With PBEsol, we obtain for the iridium ruthenium platinum oxide IrRuPt₂O₈ (#71) a net magnetic moment of 0.00 μB per atom.
With HISS, we obtain for CaCoSn intermetallic (#129) a net magnetic moment of 0.65 μB per atom.